First-principles data

- Ge, F interstitial adjacent to B on a lattice site, experimental lattice parameters, charge state 0, Cs symmetry: PBEsol defect bond length d_F-B from a single-k-point calculation in the 64-site supercell 1.470 Å